DFT results

Compound  Case  Functional  Remark  Segregation energy relative to the film center (negative = favorable) [eV per Al]
freestanding HfO2 membrane with (111) faces and 6 cation layers, derived from the monoclinic P21/c polymorph  bare, Al_Hf and H_i co-doping, 1 and 1 per 49 Å² cell, dopants in the first cation layer at the surface  one-shot HSE06 on r2SCAN+rVV10 orbitals and geometries  the same calculation in r2SCAN+rVV10 missed its lab check  -1.127
a free-standing (111) film of 6 cation layers cut from monoclinic (P21/c) ZrO2  bare, doped with 1 Al for Zr and 1 interstitial H per 49 Å² cell, dopants in the outermost cation layer  LDA on r2SCAN+rVV10 geometries  the same calculation in r2SCAN+rVV10 missed its lab check; includes a lasting rearrangement of the host  -1.038